First-principles data

Crystal, Symmetry, System, Method, Remark, Highest zone-center phonon [cm⁻¹]
CdHg4Se3Te2, Imm2, +0.8% equibiaxial strain in (001), PET-OMat-S (machine-learned potential), without LO-TO splitting, 154